Ru₈Ta₅Ti₃ (Pm3̄m) by PBE => atomic volume 15.5 Å^3/atom
RhNi₆O₈ (Fm3̄m) by r²SCAN+U => atomic volume 9.8 Å^3/atom